Formula	Case	Functional	Remark	Result
a-SiO$_{2}$ with 4.1 surface OH sites per nm²	band of the Si-O stretch of OH bonded to Si (mixed with the Si-O stretch of O bonded to Hf and Si; 2 modes per cell) at the reacting site after the step O-H* + O-Hf(C5H5)(NMe2)2* → (O)2Hf(C5H5)(NMe2)* + HNMe2 (earlier: HfCp(NMe2)3 binds at O-H and loses NMe2 as HNMe2), 1.5 nm² cell	DFT (PBEsol)	not checked against measurements; one small patch, and a learned potential made the glass; the product may have lower forms; rough, from few k-points	IR band intensity per simulation cell (sum over both field directions parallel to the surface) 780 km/mol
Si(100)-(2×1):H,NH$_{2}$ (one of each per dimer, NH$_{2}$ at the same end of every dimer in a row)	band of the antisymmetric N-H stretch of weakly hydrogen-bonded NH2 bonded to Si (one mode per cell) at the reacting site after the step N-H* + MoO2Cl2 → N-MoO2Cl* + HCl, 1.2 nm² cell	rev-vdW-DF2	not checked against measurements; the product may have lower forms	infrared band strength per cell for out-of-plane polarisation 0.7 km/mol
β-Si$_{3}$N$_{4}$(0001) (NH$_{2}$: 6.0 nm⁻², NH: 6.0 nm⁻²)	band of the twist of NH2 bonded to Hf and Si (one mode per cell) at the reacting site after the step N-H* + Hf(NMe2)4 → N-Hf(NMe2)3* + HNMe2, 1.5 nm² cell	r²SCAN+rVV10	not checked against measurements; the product may have lower forms	infrared band strength per cell for out-of-plane polarisation 2.4 km/mol
ZB ZnS(110) at a coverage of 1 H$_{2}$S per top-layer Zn (2/3 as H$_{2}$S*, 1/3 as SH* + H*)	band of the S-H stretch of weakly hydrogen-bonded SH bonded to three Zn (2 modes per cell), 1.2 nm² cell	DFT (PBEsol)	not checked against measurements	infrared band strength per cell for out-of-plane polarisation 7.9 km/mol
a-HfO$_{2}$ with 6.7 surface OH sites per nm²	band of the antisymmetric Hf-O stretch of O bonded to two Hf (mixed with the bend of OH bonded to two Hf; one mode per cell) at the reacting site after the step O-H* + HfCl4 → O-HfCl3* + HCl, 1.2 nm² cell	rev-vdW-DF2	not checked against measurements; one small patch, and a learned potential made the glass; the product may have lower forms	infrared band strength per cell for out-of-plane polarisation 57 km/mol